Calculated properties

With r2SCAN+rVV10, we obtain for GeCl4 adsorbed on bare CoSi2(111), ending in a Si-Co-Si trilayer (coverage 0.91 per nm², intact) (remark: at best metastable, as a reacted form is lower in r2SCAN+rVV10) a shortest nonbonded distance from Cl of the adsorbed species to Si of the substrate surface of 3.86 Å and a maximum change in Ge–Cl bond length upon adsorption of 0.004 Å.